When the (110) surface of ZrTi2Fe3 in P4/mmm (6.3 Å film) is calculated with EAM (force field), the surface formation energy is 2.01 J/m².
We ran optPBE-vdW on the (11-20) surface of UCuGe in P-6m2 (10.2 Å film) (remark: doubtful: it includes the strain energy of another functional's geometry) and found that its surface formation energy is 1.51 J/m².
We ran HSE on the (111) cubic Ti$_{3}$In surface in Pm$\bar{3}$m (11.9 Å thick) (remark: doubtful: it includes the strain energy of another functional's geometry) and found that its surface formation energy is 1.82 J/m².
When the (100) monoclinic TlNi$_{3}$O$_{6}$ surface in C2/m (9.4 Å thick) is calculated with GAM (remark: doubtful: it includes the strain energy of another functional's geometry), the surface formation energy is 0.49 J/m².
We ran LDA on the (100) tetragonal CaBiO$_{2}$I surface in I4mm (9.9 Å thick) and found that its surface formation energy is 0.91 J/m².
We ran PBEsol+D3(BJ) on the (110) surface of zinc-blende AlAs in F-43m (16.1 Å film) (remark: doubtful: it includes the strain energy of another functional's geometry) and found that its surface formation energy is 1.08 J/m².
When the (11$\bar{2}$0) trigonal Zn$_{4}$SSe$_{3}$ surface in P3m1 (5.9 Å thick) is calculated with r²SCAN, the surface formation energy is 0.42 J/m².
We ran HSE on the (11-20) surface of SrPdNiZn in R3m (8.5 Å film) (remark: doubtful: it includes the strain energy of another functional's geometry) and found that its surface formation energy is 0.96 J/m².